With r2SCAN+rVV10, we obtain for Fm-3m MgO(100) on Fd-3m Ge(100), fit 3 an ideal work of separation (W_sep) of 0.358 J m-2, a minimum atom–atom distance between film and substrate of 2.85 Å and an interface dipole of -0.309 eV.
With r2SCAN+rVV10, we obtain for P63/mmc TaS2(0001) on Pnma GeSe(100) a minimum atom–atom distance between film and substrate of 3.20 Å and an interface dipole of 1.21 eV.
Calculations on Ru(0001) on GeO2(101) (rutile structure) with r2SCAN+rVV10 with HSE06 band edges yield a Schottky barrier Φn of 0.857 eV.
With r2SCAN+rVV10, we obtain for Ba2SnO4(001) with a cubic GeTe(100) overlayer an ideal work of separation (W_sep) of 0.578 J m-2, a minimum atom–atom distance between film and substrate of 2.09 Å and an interface dipole of 3.80 eV.
Calculations on P63/mmc BN(0001) on P63/mmc InGaO3(0001) with r2SCAN+rVV10 yield an ideal work of separation (W_sep) of 0.208 J m-2, a minimum atom–atom distance between film and substrate of 2.80 Å and an interface dipole of 1.39 eV.
With r2SCAN+rVV10, we obtain for a bilayer with BiTeI on top of Cu2WS4 a binding energy between the layers of 10.6 meV Å⁻², an interlayer distance of 3.45 Å and an interface dipole of -0.0275 eV.
With r2SCAN+rVV10 with HSE06 band edges, we obtain for PtS(110) deposited on Si(100), coincidence cell 2 a valence band lineup (PtS measured from Si) of -0.507 eV and a conduction band lineup (PtS measured from Si) of -0.0561 eV.
With r2SCAN+rVV10, we obtain for the ML HfSe2/Bi(01-12) interface an unrelaxed work of separation W_sep of 0.352 J m-2, an interlayer distance of 3.45 Å, a WF of the contact of 4.26 eV and a ΔE_vac on adding the sheet of 0.703 eV.
With r2SCAN+rVV10 with HSE06 band edges, we obtain for rock salt-structured NaCl(110) covered by Sb(0001) a Schottky barrier Φn of 3.34 eV.
Calculations on CaAgP(10-10) with a ZrSi2(021) overlayer with r2SCAN+rVV10 (remark: this method failed a lab check: work of separation) yield an ideal work of separation (W_sep) of 1.77 J m-2.
With r2SCAN+rVV10 with HSE06 band edges, we obtain for P42/ncm AuBr(001) on I4/mmm Rb2HgO2(110), fit 3 a valence band lineup (AuBr measured from Rb2HgO2) of -0.493 eV and a conduction band lineup (AuBr measured from Rb2HgO2) of -1.38 eV.
Calculations on Pm-3m ScAl3(111) on P63mc ZnO(11-20) with r2SCAN+rVV10 yield a minimum atom–atom distance between film and substrate of 1.84 Å and an interface dipole of -0.180 eV.
With r2SCAN+rVV10, we obtain for cubic CdS(110) with a Zr5Te6(10-11) overlayer (remark: this method failed a lab check: work of separation) an ideal work of separation (W_sep) of 0.838 J m-2.
With r2SCAN+rVV10, we obtain for BaO2(001) with a Co2AlSi2(01-11) overlayer a minimum atom–atom distance between film and substrate of 1.63 Å and an interface dipole of 0.0580 eV.
Calculations on ScAl3N4(010) [wurtzite (11-20)] deposited on CuInSe2(103) with r2SCAN+rVV10 with HSE06 band edges yield a valence band lineup (ScAl3N4 measured from CuInSe2) of -1.41 eV and a conduction band lineup (ScAl3N4 measured from CuInSe2) of 2.89 eV.
With r2SCAN+rVV10 with HSE06 band edges, we obtain for β-YF3-structured YF3(010) covered by Pt(001) a Schottky barrier Φn of 4.71 eV.